Calculated properties

KLi2LaI6 (R3, No. 146) was studied in PBEsol (remark: doubtful), where its directionally averaged hole effective mass (harmonic mean) equals 1.021 mₑ.
KO (P63/mmc, No. 194) was studied in PBEsol+D3(BJ) (remark: doubtful), where its directionally averaged hole effective mass (harmonic mean) equals 2.718 mₑ.
Within PBEsol, USnO4 (I41/amd) (remark: doubtful: the gap is so narrow that the bands may be inverted) is found to have a directionally averaged hole effective mass (harmonic mean) of 0.691 mₑ.
Within HLE17, Ag2VPO6 (C2/m, No. 12) is found to have a directionally averaged hole effective mass (harmonic mean) of 3.677 mₑ.